Simulation summary

formula, space group, case, theory, remark, result
Sc8Sn3Bi, I4mm, -, r2SCAN, -, heat of formation -0.68 eV per atom
MgLaCuZn, "F-43m, cubic", -, vdW-DF, -, calculated energy band gap 0.00 eV
RbLiPdF6, "P312, trigonal", -, HSE06, -, length of lattice vector a 5.277 Å; lattice parameter c 6.183 Å; density 3.484 g/cm3; mean NN distance 2.023 Å; closest atom–atom distance 1.904 Å
B8 AlP, -, "neutral Al-on-P antisite (Al_P), 72-atom cell, P-rich", HSE06, doubtful: it includes the strain energy of another functional's geometry, ΔE_f 3.32 eV
Chevrel-phase YMo6Se8, -, "neutral interstitial Y (Y_i), 30-atom cell", PBEsol, -, density of states N(E) averaged over approximately E_F ± 0.4 eV 0.235 states/eV per atom
Cu2CdSnSSe3, Cm, "As substituting for Se (site 2 of 2), 1 in 12", r2SCAN, -, length of lattice vector a 8.135 Å; length of lattice vector b 8.185 Å; lattice parameter c 6.968 Å; ⟨d⟩ from the doped site to its 4 NNs 2.457 Å; change in cell volume per atom -0.171 %
In4Ga2PAs5, "C2, monoclinic", "substitutional Pb impurity at the In site (Pb_In) (next to 3 As and 1 P), 1 in 12", MS-B86bl, -, calculated E_gap (HOMO-LUMO) 0.000 eV
Sr3Ga3Ge2TaO14, "P321, trigonal", "substitutional In impurity at the Ge site (In_Ge), 1 in 4", TM, -, total spin magnetic moment of the cell 1 Bohr magnetons; largest on-site spin moment 0.266 Bohr magnetons
Al2MoO6, "P4_2/mnm, tetragonal", "(100) facet, 9.0 Å film", optB86b-vdW, doubtful: it includes the strain energy of another functional's geometry, surface energy per unit area 1.43 J/m^2
BaScIrO6, P312, "neutral H interstitial, 27-atom cell", PBEsol, doubtful: the cell isn't fully relaxed, density of states N(E) averaged over approximately E_F ± 0.4 eV 0.458 states/eV per atom; spin polarization near the Fermi level 21.90 %; total spin magnetic moment of the cell 1.96 Bohr magnetons; largest on-site spin moment 0.866 Bohr magnetons
Rb2In2As2O, C2/m, -, optB88-vdW, -, heat of formation -0.90 eV per atom
NiCuIn3, "P3m1, trigonal", "neutral In monovacancy (V_In) (next to 3 Cu, 6 In and 2 Ni), 30-atom cell, from the pure elements", MACE-MPA-0 (machine-learned potential), -, ΔE_f 0.66 eV